Calculations on the (112̄0) facet of trigonal ordered ZnS₀.₂₅Se₀.₅Te₀.₂₅ in P3m1, #156 (6.1 Å film) with r2SCAN+rVV10 (remark: doubtful: it includes the strain energy of another functional's geometry) yield a surface energy σ of 0.45 J/m^2.